When the first intermediate in the aqueous cleavage of the Si-O bond of Si(OH)3-OH by water (helped by H2PO4⁻) (3 further explicit waters, etchant at 1 mol/L, associative path; at this point: adduct) is calculated with ωB97M-V/SMD//B3LYP-D4, the Si-O WBO (bond to leaving group) is 0.70, the IAO-derived charge of the silicon center is 1.86 e and the leaving-oxygen IAO charge is -0.92 e.
When the first intermediate in the cleavage of the Si–O bond of the SiO2 cluster model Si(OH)2F-OSi(OH)3 by HF in aqueous solution (6 further explicit waters, etchant at 1 mol/L, associative path; at this point: adduct) is calculated with ωB97M-V/SMD//B3LYP-D4, the Si-O WBO (bond to leaving group) is 0.66, the IAO-derived charge of the silicon center is 1.94 e and the leaving-oxygen IAO charge is -1.03 e.
When the second transition state in the aqueous cleavage of the Si-O bond of Si(NH2)3-OSiH3 (a cluster model of silicon oxynitride) by HF with H3PO4 (3 further explicit waters, etchant at 1 mol/L, its parts already together, associative path; at this point: H transfer) is calculated with ωB97M-V/SMD//B3LYP-D4, the Si-O WBO (bond to leaving group) is 0.71, the IAO-derived charge of the silicon center is 1.83 e and the leaving-oxygen IAO charge is -1.01 e.
We ran ωB97M-V/SMD//B3LYP-D4 on TS3 (Si(OSiH3)(OH)2-OSiH3 + H3PO4, Si–O cleavage path, SiO2 cluster model, aq.) (6 further explicit waters, etchant at 1 mol/L, associative path; at this point: Si-O breaks) and found that its Si-O WBO (bond to leaving group) is 0.18, its IAO-derived charge of the silicon center is 1.90 e and its leaving-oxygen IAO charge is -0.87 e.
We ran ωB97M-V/SMD//B3LYP-D4 on Si(OSiH3)(OH)F-OSiH3 + HF2⁻ + NH4⁺ in water, first intermediate of Si-O bond cleavage (cluster model of SiO2) (3 further explicit waters, etchant at 1 mol/L, its parts already together, associative path; at this point: adduct) and found that its Si-O WBO (bond to leaving group) is 0.67, its IAO-derived charge of the silicon center is 1.93 e and its leaving-oxygen IAO charge is -1.00 e.
We ran ωB97M-V/SMD//B3LYP-D4 on the third intermediate in the aqueous cleavage of the Si-N bond of SiF3-NHSiH3 (a cluster model of silicon nitride) by HF2⁻ with NH4⁺ (3 further explicit waters, etchant at 1 mol/L, its parts already together, associative path; at this point: adduct) and found that its WBI of the newly formed Si–O bond is 0.45.
When the first intermediate in the aqueous cleavage of the Si-O bond of Si(CH3)(OH)2-OSi(OH)3 (a cluster model of a low-k organosilicate) by HF with HCl (3 further explicit waters, etchant at 1 mol/L, its parts already together, associative path; at this point: adduct) is calculated with ωB97M-V/SMD//B3LYP-D4, the Si-O WBO (bond to leaving group) is 0.68, the IAO-derived charge of the silicon center is 1.83 e, the leaving-oxygen IAO charge is -1.01 e and the WBI of the newly formed Si–F bond is 0.46.
When the fourth intermediate in the aqueous cleavage of the Si-O bond of SiF3-OSn(OH)3 (a cluster model of a silicate of Sn) by H3PO4 (3 further explicit waters, etchant at 1 mol/L, associative path; at this point: adduct) is calculated with ωB97M-V/SMD//B3LYP-D4, the Si-O WBO (bond to leaving group) is 0.44, the IAO-derived charge of the silicon center is 1.94 e and the leaving-oxygen IAO charge is -0.83 e.
We ran ωB97M-V/SMD//B3LYP-D4 on the first intermediate in the aqueous cleavage of the Si-O bond of Si(OSiH3)2(OH)-OH (a cluster model of SiO2) by HF with H3PO4 (3 further explicit waters, etchant at 1 mol/L, its parts already together, associative path; at this point: adduct) and found that its Si-O WBO (bond to leaving group) is 0.66, its IAO-derived charge of the silicon center is 1.90 e, its leaving-oxygen IAO charge is -0.85 e and its WBI of the newly formed Si–F bond is 0.47.
When the intermediate in the aqueous cleavage of the Si-O bond of Si(OH)3-OGe(OH)3 (a cluster model of SiGe's oxide) by OH⁻ with N(CH3)4⁺ (3 further explicit waters, etchant at 1 mol/L, its parts already together, associative path; at this point: adduct) is calculated with ωB97M-V/SMD//B3LYP-D4, the Si-O WBO (bond to leaving group) is 0.51, the IAO-derived charge of the silicon center is 1.85 e and the leaving-oxygen IAO charge is -0.96 e.
When the first intermediate in the aqueous cleavage of the Si-O bond of Si(CH3)2-O in the ring Si(CH3)2O(SiH2O) (a cluster model of a low-k organosilicate) by H3PO4 (3 further explicit waters, etchant at 1 mol/L, associative path; at this point: adduct) is calculated with ωB97M-V/SMD//B3LYP-D4, the Si-O WBO (bond to leaving group) is 0.61, the IAO-derived charge of the silicon center is 1.64 e and the leaving-oxygen IAO charge is -0.98 e.
When the intermediate in the aqueous cleavage of the Si-O bond of Si(CH3)F2-OSiH3 (a cluster model of a low-k organosilicate) by F⁻ (3 further explicit waters, etchant at 1 mol/L, associative path; at this point: adduct) is calculated with ωB97M-V/SMD//B3LYP-D4, the Si-O WBO (bond to leaving group) is 0.69, the IAO-derived charge of the silicon center is 1.89 e and the leaving-oxygen IAO charge is -1.02 e.
When the third intermediate in the aqueous cleavage of the Si-O bond of SiF3-OSi(OH)3 (a cluster model of SiO2) by HF2⁻ (6 further explicit waters, etchant at 1 mol/L, associative path; at this point: adduct) is calculated with ωB97M-V/SMD//B3LYP-D4, the Si-O WBO (bond to leaving group) is 0.38, the IAO-derived charge of the silicon center is 2.00 e and the leaving-oxygen IAO charge is -0.85 e.
We ran ωB97M-V/SMD//B3LYP-D4 on the second transition state in the aqueous cleavage of the Si-O bond of Si(OH)3-OAl(OH)2(H2O) (a cluster model of a silicate of Al) by acid hydrolysis with H3O⁺ (3 further explicit waters, etchant at 1 mol/L, associative path; at this point: H transfer) and found that its Si-O WBO (bond to leaving group) is 0.56.
We ran ωB97M-V/SMD//B3LYP-D4 on the first transition state in the aqueous cleavage of the Si-O bond of Si(OH)3-OSn(OH)3 (a cluster model of a silicate of Sn) by water (3 further explicit waters, in pure water, associative path; at this point: Si-O forms) and found that its Si-O WBO (bond to leaving group) is 0.56, its IAO-derived charge of the silicon center is 1.89 e, its leaving-oxygen IAO charge is -0.86 e and its WBI(Si–O, forming) is 0.22.
We ran ωB97M-V/SMD//B3LYP-D4 on the fourth transition state in the aqueous cleavage of the Si-O bond of SiF3-OSi(OH)3 (a cluster model of SiO2) by H3PO4 (4 further explicit waters, etchant at 1 mol/L, associative path; at this point: H transfer) and found that its Si-O WBO (bond to leaving group) is 0.34, its IAO-derived charge of the silicon center is 1.96 e and its leaving-oxygen IAO charge is -0.84 e.
When the first transition state in the aqueous cleavage of the Si-O bond of Si(CH3)2(OH)-OSi(OH)3 (a cluster model of a low-k organosilicate) by H2F3⁻ (3 further explicit waters, etchant at 1 mol/L, associative path; at this point: Si-F forms and H transfer) is calculated with ωB97M-V/SMD//B3LYP-D4, the Si-O WBO (bond to leaving group) is 0.53, the IAO-derived charge of the silicon center is 1.69 e, the leaving-oxygen IAO charge is -0.97 e and the WBI(Si–F, forming) is 0.21.
When Int-1 of aqueous Si–N bond breaking in the SiCN model cluster Si(NH2)3–N(CH3)SiH3 by HF plus H3O⁺ (3 further explicit waters, etchant at 1 mol/L, its parts already together, associative path; at this point: adduct) is calculated with ωB97M-V/SMD//B3LYP-D4, the WBI of the newly formed Si–O bond is 0.42.
When the intermediate in the aqueous cleavage of the Si-O bond of Si(OH)3-OSi(OH)3 (a cluster model of SiO2) by H3PO4 (4 further explicit waters, etchant at 1 mol/L, associative path; at this point: adduct) is calculated with ωB97M-V/SMD//B3LYP-D4, the Si-O WBO (bond to leaving group) is 0.67, the IAO-derived charge of the silicon center is 1.89 e and the leaving-oxygen IAO charge is -1.03 e.
We ran ωB97M-V/SMD//B3LYP-D4 on the second transition state in the aqueous cleavage of the Si-O bond of Si(C6H5)(OH)2-OSiH3 (a cluster model of a low-k film or a silane's monolayer) by acid hydrolysis with H3O⁺ (3 further explicit waters, etchant at 1 mol/L, associative path; at this point: Si-O breaks and H transfer) and found that its Si-O WBO (bond to leaving group) is 0.28, its IAO-derived charge of the silicon center is 1.79 e and its leaving-oxygen IAO charge is -0.85 e.
We ran ωB97M-V/SMD//B3LYP-D4 on the third intermediate in the aqueous cleavage of the Si-O bond of Si(OH)3-OH by water (helped by NH3) (3 further explicit waters, etchant at 1 mol/L, associative path; at this point: adduct) and found that its Si-O WBO (bond to leaving group) is 0.43, its IAO-derived charge of the silicon center is 1.88 e and its leaving-oxygen IAO charge is -0.74 e.
We ran ωB97M-V/SMD//B3LYP-D4 on the second intermediate in the aqueous cleavage of the Si-O bond of Si(OH)F2-OSiH3 (a cluster model of SiO2) by HF (1 further explicit water, etchant at 1 mol/L, associative path; at this point: adduct) and found that its Si-O WBO (bond to leaving group) is 0.71, its IAO-derived charge of the silicon center is 2.04 e and its leaving-oxygen IAO charge is -1.03 e.
When the first intermediate in the aqueous cleavage of the Si-O bond of Si(OH)3-OH by HF (6 further explicit waters, etchant at 1 mol/L, associative path; at this point: adduct) is calculated with ωB97M-V/SMD//B3LYP-D4, the Si-O WBO (bond to leaving group) is 0.68, the IAO-derived charge of the silicon center is 1.91 e, the leaving-oxygen IAO charge is -0.88 e and the WBI of the newly formed Si–F bond is 0.43.
We ran ωB97M-V/SMD//B3LYP-D4 on the third transition state in the aqueous cleavage of the Si-O bond of Si(OH)3-OB(OH)2 (a cluster model of borosilicate glass) by HF2⁻ with NH4⁺ (3 further explicit waters, etchant at 1 mol/L, its parts already together, associative path; at this point: Si-O breaks) and found that its Si-O WBO (bond to leaving group) is 0.21, its IAO-derived charge of the silicon center is 1.96 e and its leaving-oxygen IAO charge is -0.73 e.